DFT results

Crystal & Case & Functional & Remark & Result \\
\hline
H$_{3}$O⁺-assisted cleavage of the Si–O bond by HF in water for the SiH(GeH$_{3}$)$_{2}$-OH cluster model of SiGe & 1 M pre-complexed etchant, +3 explicit H2O, associative route & r²SCAN-D4/SMD//B3LYP-D4 & this method missed its lab check & Gibbs free energy of the reactant complex relative to the separated reactants at 25 °C 18.6 kJ mol⁻¹; Gibbs energy change at 25 °C on going from the separated reactants to transition state 1 (Si-F formation accompanied by 3 H transfers) 48.3 kJ mol⁻¹; Gibbs free energy of the intermediate (adduct) relative to the separated reactants at 25 °C 22.9 kJ mol⁻¹; G$_{rel}$ of the product complex (25 °C, reference: infinitely separated reactants) 10.5 kJ mol⁻¹ \\
the aqueous cleavage of the Si-Ge bond of Si(GeH3)(OH)F-GeH3 (a cluster model of SiGe) by OH⁻ & 3 further explicit waters, etchant at 1 mol/L, associative path & r²SCAN-D4/SMD//B3LYP-D4 & this method missed its lab check & Gibbs free energy of the reactant complex relative to the separated reactants at 25 °C -26.7 kJ mol⁻¹; Gibbs energy change at 25 °C on going from the separated reactants to transition state 1 (Si-O formation accompanied by 2 H transfers) 12.8 kJ mol⁻¹; Gibbs free energy of the first intermediate (adduct) relative to the separated reactants at 25 °C -21.8 kJ mol⁻¹; Gibbs free energy of TS2 (Si–Ge bond cleavage) relative to the separated reactants at 25 °C -19.1 kJ mol⁻¹; ΔG of the second intermediate vs. separated reactants (bond broken, new group bound to the center, 25 °C) -49.3 kJ mol⁻¹; ΔG(TS3, H transfer) vs. separated reactants at 25 °C -52.7 kJ mol⁻¹ \\
Si-Si bond oxidation in an aqueous medium with HO$_{2}$⁻ as the oxidant (silicon represented by a SiH(SiH$_{3}$)$_{2}$-SiH$_{3}$ cluster) & 4 more waters included explicitly, 1 mol dm⁻³ etchant, oxidation proceeds stepwise & ωB97M-V/SMD//B3LYP-D4 & this method missed its lab check & Gibbs free energy of the reactant complex relative to the separated reactants at 25 °C 26.8 kJ mol⁻¹; ΔG of TS1 for Si-O bond formation at 25 °C with respect to the separate reactants 33.1 kJ mol⁻¹; Gibbs energy change on forming the intermediate (bond not yet broken) from the isolated reactants at 25 °C 19.8 kJ mol⁻¹; Gibbs free energy change from the separate reactants to transition state 2 (Si–O bond formation, Si–Si and O–O bond rupture, H transfer) at 25 °C 51.4 kJ mol⁻¹; G$_{rel}$ of the product complex (25 °C, reference: infinitely separated reactants) -479.6 kJ mol⁻¹ \\
H$_{3}$PO$_{4}$-assisted hydrolysis of the Si–Ge bond in the SiGe cluster model SiH$_{2}$(OH)-GeH$_{3}$ in aqueous solution & direct mechanism with no adduct intermediate, 3 additional explicit waters, etchant concentration 1 mol/L & r²SCAN-D4/SMD//B3LYP-D4 & this method missed its lab check & Gibbs free energy of the reactant complex relative to the separated reactants at 25 °C 13.8 kJ mol⁻¹; Gibbs energy of the first transition state relative to the separated reactants (Si-O forms, Si-Ge breaks and 2 H transfers, 25 °C) 92.9 kJ/mol; G(intermediate) − G(separated reactants) at 25 °C (bond broken, new group on the center) 63.8 kJ mol⁻¹; G$_{rel}$ of the product complex (25 °C, reference: infinitely separated reactants) -63.0 kJ mol⁻¹ \\
the aqueous cleavage of the Al-O bond of Al(OH)F(H2O)-OAl(OH)2(H2O) (a cluster model of Al2O3) by water & 3 further explicit waters, in pure water, hydrolysis & ωB97M-V/SMD//B3LYP-D4 & this method missed its lab check; includes the metal's uptake of water; the metal may hold too few waters; forms with a further bridge, which can be much lower, were left out & Gibbs free energy of the reactant complex relative to the separated reactants at 25 °C -25.2 kJ mol⁻¹; G$_{rel}$ of the product complex (25 °C, reference: infinitely separated reactants) -12.0 kJ mol⁻¹ \\
Hf–O bond cleavage in Hf(OH)$_{3}$-OHf(OH)$_{3}$ (a cluster model of HfO$_{2}$) by H$_{3}$PO$_{4}$ in aqueous solution & 6 additional explicit H₂O, etchant at 1 mol L⁻¹, path starting with binding of the new group at the metal center & PBE0-D3(BJ)/SMD//B3LYP-D4 & this method missed its lab check; includes the metal's uptake of water; the metal may hold too few waters; forms with a further bridge, which can be much lower, were left out & Gibbs free energy of the reactant complex relative to the separated reactants at 25 °C -120.1 kJ mol⁻¹; ΔG of TS1 for Hf-O bond formation at 25 °C with respect to the separate reactants -72.3 kJ mol⁻¹; relative Gibbs energy ΔG of the intermediate (bond uncleaved, incoming non-water group bound to the metal, 25 °C, separated reactants as zero) -141.9 kJ mol⁻¹; G$_{rel}$ of the product complex (25 °C, reference: infinitely separated reactants) -130.3 kJ mol⁻¹ \\
Ge–Si bond cleavage in Ge(SiH$_{3}$)(OH)$_{2}$-SiH$_{3}$ (a cluster model of SiGe) by HF in aqueous solution & no further explicit solvent waters, etchant at 1 M, direct pathway, no adduct & r²SCAN-D4/SMD//B3LYP-D4 & this method missed its lab check & Gibbs free energy of the reactant complex relative to the separated reactants at 25 °C -5.7 kJ mol⁻¹; ΔG‡ relative to separated reactants (Ge-F forming, Ge-Si breaking, H transfer, 25 °C) 153.6 kJ mol⁻¹; G$_{rel}$ of the product complex (25 °C, reference: infinitely separated reactants) -47.9 kJ mol⁻¹ \\
Si–Si bond cleavage by water in the Si cluster model Si(SiH$_{3}$)(OH)$_{2}$-SiH$_{3}$ in the aqueous phase & no further explicit solvent waters, etchant at 1 M, direct pathway, no adduct & ωB97M-V/C-PCM//B3LYP-D4 & this method missed its lab check & Gibbs free energy of the reactant complex relative to the separated reactants at 25 °C 4.7 kJ mol⁻¹; G$_{rel}$(TS) referenced to separated reactants, Si-O bond making, Si-Si bond breaking plus H transfer, 25 °C 138.8 kJ mol⁻¹; G$_{rel}$ of the product complex (25 °C, reference: infinitely separated reactants) -103.1 kJ mol⁻¹ \\
the aqueous cleavage of the Zr-O bond of ZrF3-OSi(OH)3 (a cluster model of a silicate of Zr) by H3PO4 & 3 further explicit waters, etchant at 1 mol/L, a path on which the metal first binds the new group & ωB97M-V/C-PCM//B3LYP-D4 & this method missed its lab check; includes the metal's uptake of water; the metal may hold too few waters; forms with a further bridge, which can be much lower, were left out & Gibbs free energy of the reactant complex relative to the separated reactants at 25 °C -104.5 kJ mol⁻¹; ΔG of TS1 for Zr-O bond formation at 25 °C with respect to the separate reactants -87.3 kJ mol⁻¹; free energy of intermediate 1 (bond not yet cleaved, new ligand other than water bound to the metal) at 25 °C with respect to the separated reactants -132.6 kJ mol⁻¹; ΔG(separated reactants → TS2) at 25 °C (H transfer) -114.6 kJ mol⁻¹; ΔG(separated reactants → Int2) at 25 °C, with the bond still intact and a new ligand other than water on the metal -109.3 kJ mol⁻¹; Gibbs free energy of TS3 (Zr-O bond cleavage) relative to the separated reactants at 25 °C -98.3 kJ mol⁻¹ \\
F⁻-induced Si–N bond scission in the SiCN model cluster SiF$_{3}$-N(CH$_{3}$)$_{2}$ in water & with 3 extra explicit water molecules and 1 M etchant, via an associative route & ωB97M-V/SMD//B3LYP-D4 & this method missed its lab check & Gibbs free energy of the reactant complex relative to the separated reactants at 25 °C 39.7 kJ mol⁻¹; Gibbs free energy of the first intermediate (adduct) relative to the separated reactants at 25 °C -12.2 kJ mol⁻¹; G$_{rel}$ of intermediate 2 (adduct, 25 °C, reference: reactants at infinite separation) 12.2 kJ mol⁻¹; free energy of adduct intermediate IM3 with respect to the isolated reactants at 25 °C -79.6 kJ mol⁻¹; ΔG(TS4) vs. separated reactants (Si–N cleavage, 25 °C) -43.0 kJ mol⁻¹; G$_{rel}$ of the product complex (25 °C, reference: infinitely separated reactants) -83.3 kJ mol⁻¹ \\
aqueous reaction Si(NH$_{2}$)$_{3}$-NH$_{2}$ + F⁻ (Si–N cleavage, SiN_x cluster model) & with 4 extra explicit water molecules and 1 M etchant, via an associative route & LC-ωPBE-D3(BJ)/SMD//B3LYP-D4 & this method missed its lab check & Gibbs free energy of the reactant complex relative to the separated reactants at 25 °C 22.0 kJ mol⁻¹; ΔG of TS1 for Si-F bond formation at 25 °C with respect to the separate reactants 57.7 kJ mol⁻¹; Gibbs free energy of the first intermediate (adduct) relative to the separated reactants at 25 °C 46.2 kJ mol⁻¹; ΔG(separated reactants → TS2) at 25 °C (H transfer) 46.4 kJ mol⁻¹; G$_{rel}$ of intermediate 2 (adduct, 25 °C, reference: reactants at infinite separation) 29.4 kJ mol⁻¹; free energy of adduct intermediate IM3 with respect to the isolated reactants at 25 °C 30.0 kJ mol⁻¹ \\
Si-Si oxidation in SiH$_{2}$F-SiH$_{3}$ (Si cluster model) by aqueous H$_{2}$O$_{2}$ + HCl & 3 additional explicit water molecules, 1 M preassociated etchant, single-step oxidation & ωB97M-V/C-PCM//B3LYP-D4 & this method missed its lab check & Gibbs free energy of the reactant complex relative to the separated reactants at 25 °C 26.8 kJ mol⁻¹; free-energy barrier relative to infinitely separated reactants, 3 Si-O bonds form, Si-Si breaks, O-O breaks, 2 H transfers, 25 °C 102.1 kJ mol⁻¹; G$_{rel}$ of the product complex (25 °C, reference: infinitely separated reactants) -524.0 kJ mol⁻¹ \\
the aqueous cleavage of the Sn-N bond of SnF3-NHSn(OH)3 (a cluster model of the oxidised surface of a nitride of Sn) by water & 3 further explicit waters, in pure water, hydrolysis & r²SCAN-D4/SMD//B3LYP-D4 & this method missed its lab check; includes the metal's uptake of water; the metal may hold too few waters; forms with a further bridge, which can be much lower, were left out & Gibbs free energy of the reactant complex relative to the separated reactants at 25 °C -201.7 kJ mol⁻¹; Gibbs energy of the activated complex for tin–nitrogen bond rupture minus that of the isolated reactants at 25 °C -111.7 kJ mol⁻¹; G$_{rel}$ of the product complex (25 °C, reference: infinitely separated reactants) -201.0 kJ mol⁻¹ \\
the aqueous cleavage of the Si-Cl bond of Si(SiH3)3-Cl (a cluster model of silicon after a halogen's etch) by HF2⁻ & 6 further explicit waters, etchant at 1 mol/L, associative path & r²SCAN-D4/SMD//B3LYP-D4 & this method missed its lab check & Gibbs free energy of the reactant complex relative to the separated reactants at 25 °C 23.2 kJ mol⁻¹; Gibbs free energy of the intermediate (adduct) relative to the separated reactants at 25 °C 0.9 kJ mol⁻¹; G$_{rel}$ of the product complex (25 °C, reference: infinitely separated reactants) -16.9 kJ mol⁻¹ \\